Simulation summary

* adjacent substitutional niobium (on the tungsten site) and chlorine (on the sulfur site) in free-standing monolayer 2H-WS2: HSE (remark: such sites, shapes and spins missed their lab check) distance from the Nb atom to its nearest neighbour, S (charge -1) 2.44 Å, Bader charge of the Nb atom (charge -1) 1.67 e, distance from the Cl atom to its nearest neighbour, W (charge -1) 2.49 Å, Bader charge of the Cl atom (charge -1) -0.59 e